compound & case & functional & remark & result \\
\hline
the reaction Mo(N(CH3)2)4* → Mo(CH3NCH2)(N(CH3)2)3* + H* on Si-terminated tetragonal MoSi2(112) precovered with 4.8 H per nm² & 1.65 nm² cell & harmonic transition-state theory on optB88-vdW//rev-vdW-DF2 & the same calculation in rev-vdW-DF2 missed its lab check on clean surfaces' barriers; the surface itself rearranges; any barrier to entering the layer is left out; may be too fast, as any rise to the separated fragments isn't counted & log10 of the reactive sticking coefficient at 300 °C, neglecting site blocking by the layer 0.0 \\
reaction MoCp(CO)2(NO)* → Mo(cyclo[CCHCHCHCH])(CO)2(NO)* + H* on Mo(321) precovered with 1.8 (Cp) per nm² & 1.67 nm² cell & harmonic transition-state theory on RPBE//rev-vdW-DF2 & may be too fast, as any rise to the separated fragments isn't counted & log10 of the reactive sticking coefficient at 300 °C, neglecting site blocking by the layer 0.0 \\
reaction Ru(acac)3* → Ru(CH₃C(O)CHC(CH₂)O)(acac)2* + H* on Ru(0001) predosed with 5.7 CO per nm² & 1.59 nm² cell, acac: acetylacetonate & harmonic transition-state theory on optB88-vdW//rev-vdW-DF2 & the same calculation in rev-vdW-DF2 missed its lab check on clean surfaces' barriers; any barrier to entering the layer is left out; may be too fast, as any rise to the separated fragments isn't counted & log10 of the reactive sticking coefficient at 300 °C, neglecting site blocking by the layer 0.0 \\
Al(CH₃)₂Cl* ⟶ Al(CH₃)Cl* + CH₃* on Al/Co-terminated CoAl(110) with an Cl areal density of 6.6 atoms per nm² & 0.91 nm² cell & harmonic transition-state theory on optB88-vdW//rev-vdW-DF2 & the same calculation in rev-vdW-DF2 missed its lab check on clean surfaces' barriers; the program warned about an electronic state; the layer rearranges into a higher form than its reference, and a lower one may exist; any barrier to entering the layer is left out; may be too fast, as any rise to the separated fragments isn't counted & log10 of the reactive sticking coefficient at 300 °C, neglecting site blocking by the layer -6.6 \\
reaction Co(iPr-amd)2* → Co(CH3CH(CH3)NC(CH3)NC(CH3)CH3)(iPr-amd)* + H* on Co/Si-terminated CoSi(100) precovered with 1.9 N(CH3)2 per nm² & 1.56 nm² cell, iPr-amd: N,N'-diisopropylacetamidinate & harmonic transition-state theory on RPBE//rev-vdW-DF2 & the barrier may be far too high, as the path may not begin at the reactant's lowest pose; may be too fast, as any rise to the separated fragments isn't counted; may be bound too weakly, as this method favours another spin & log10 of the reactive sticking coefficient at 300 °C, neglecting site blocking by the layer -53.8 \\
the reaction WCl6* → WCl5* + Cl* on Si-terminated tetragonal WSi2(112) precovered with 4.8 I per nm² & 1.24 nm² cell & harmonic transition-state theory on rev-vdW-DF2 & this method missed its lab check on clean surfaces' barriers; the saddle has no imaginary mode on a rigid slab; the layer rearranges into a higher form than its reference, and a lower one may exist; may be too fast, as any rise to the separated fragments isn't counted & log10 of the reactive sticking coefficient at 300 °C, neglecting site blocking by the layer -2.4 \\
reaction Ir(EtCp)(chd)* → Ir(cyclo[CH2CHCHCHCHCH])(EtCp)* + H* on Ir(111) precovered with 5.6 CO per nm² & 1.61 nm² cell, chd: 1,3-cyclohexadiene & harmonic transition-state theory on RPBE//rev-vdW-DF2 & any barrier to entering the layer is left out; may be too fast, as any rise to the separated fragments isn't counted & log10 of the reactive sticking coefficient at 300 °C, neglecting site blocking by the layer -18.6 \\
reaction H₂* → 2 H* on Al-terminated Al₃Ti(110) precovered with 11.4 Cl per nm² & 1.4 nm² cell & harmonic transition-state theory on RPBE//rev-vdW-DF2 & the layer has a lower arrangement that the search missed; the barrier may be far too high, as the path may not begin at the reactant's lowest pose; the surface itself rearranges; may include a further rebuilding of the surface; a lower path may have been missed; DFT didn't follow the whole path & log10 of the reactive sticking coefficient at 300 °C, neglecting site blocking by the layer -10.3 \\
the reaction SiCl4* → SiCl3* + Cl* on Si-terminated Mo3Si(110) precovered with 8.9 Si per nm² & 1.35 nm² cell & harmonic transition-state theory on RPBE//rev-vdW-DF2 & may be too fast, as any rise to the separated fragments isn't counted & log10 of the reactive sticking coefficient at 300 °C -18.5 \\
the reaction Cu(P(CH3)3)(acac)* → Cu(CH3C(O)CHC(CH2)O)(P(CH3)3)* + H* on Al-terminated θ-CuAl2(001) precovered with 15.9 Al per nm² & 1.83 nm² cell, acac: acetylacetonate & harmonic transition-state theory on r2SCAN+rVV10//rev-vdW-DF2 & the same calculation in rev-vdW-DF2 missed its lab check on clean surfaces' barriers; the surface itself rearranges; may be too fast, as any rise to the separated fragments isn't counted & log10 of the reactive sticking coefficient at 300 °C 0.0 \\
reaction Co(acac)3* → Co(acac)2* + acac* on Si-terminated CoSi2(111) precovered with 16.1 Si per nm² & 1.49 nm² cell, acac: acetylacetonate & harmonic transition-state theory on RPBE//rev-vdW-DF2 & the barrier may be far too high, as the path may not begin at the reactant's lowest pose; DFT didn't follow the whole path; may be too fast, as any rise to the separated fragments isn't counted & log10 of the reactive sticking coefficient at 300 °C -23.9 \\
surface reaction HCOOH_ads → COOH_ads + H_ads on Rh(111) with 9.9 × 10¹⁴ cm⁻² of preadsorbed F & 1.01 nm² cell & harmonic transition-state theory on optB88-vdW//rev-vdW-DF2 & the same calculation in rev-vdW-DF2 missed its lab check on clean surfaces' barriers; the barrier may be too high, as the path starts above the reactants' lowest state; any barrier to entering the layer is left out & log10 of the reactive sticking coefficient at 300 °C, neglecting site blocking by the layer -1.7 \\
elementary step Ni(CH₂CHCH₂)₂* → Ni(CH₂CHCH₂)(CH₂CHCH)* + H* on the Si termination of NiSi₂(111) at 5.2 nm⁻² I precoverage & 1.15 nm² cell & harmonic transition-state theory on RPBE//rev-vdW-DF2 & may be too fast, as any rise to the separated fragments isn't counted & log10 of the reactive sticking coefficient at 300 °C, neglecting site blocking by the layer -19.3 \\
surface reaction NbF₅* → NbF₄* + F* on silicon-terminated NbSi₂(101̄2) precovered with 6.5 CH₃/nm² & 1.53 nm² cell & harmonic transition-state theory on rev-vdW-DF2 & this method missed its lab check on clean surfaces' barriers; the surface itself rearranges; the layer rearranges into a higher form than its reference, and a lower one may exist; may include a further rebuilding of the surface; only an estimate, as no saddle converged; may be too fast, as any rise to the separated fragments isn't counted & log10 of the reactive sticking coefficient at 300 °C, neglecting site blocking by the layer -11.6 \\
elementary step SiHCl₃(ads) → SiCl₃(ads) + H(ads) on CsCl-structured RuSi(110) terminated by both Ru and Si, at a trimethylenemethane precoverage of 2.1 nm⁻² & 0.97 nm² cell, tmm: trimethylenemethane & harmonic transition-state theory on rev-vdW-DF2 & this method missed its lab check on clean surfaces' barriers; a lower path may have been missed; any barrier to entering the layer is left out; may be too fast, as any rise to the separated fragments isn't counted & log10 of the reactive sticking coefficient at 300 °C, neglecting site blocking by the layer -0.9 \\
I elimination from adsorbed SiH₂I₂ to adsorbed SiH₂I on Si-terminated TaSi₂(101̄2) already carrying 6.5 I/nm² & 1.53 nm² cell & harmonic transition-state theory on r2SCAN+rVV10//rev-vdW-DF2 & the same calculation in rev-vdW-DF2 missed its lab check on clean surfaces' barriers; the barrier may be far too high, as the path may not begin at the reactant's lowest pose; the layer rearranges into a higher form than its reference, and a lower one may exist; the search may have missed a lower arrangement of the layer; any barrier to entering the layer is left out & log10 of the reactive sticking coefficient at 300 °C, neglecting site blocking by the layer -23.0 \\